Calculated properties

Task: estimate the LDA result for a Pb dopant on an Al site (site 8 of 8) in Al$_{8}$Se$_{7}$S (Cm) (1/16 substitution).
Answer: calculated largest energy gap near the Fermi level 0.369 eV and calculated energy gap between occupied and unoccupied states 0.000 eV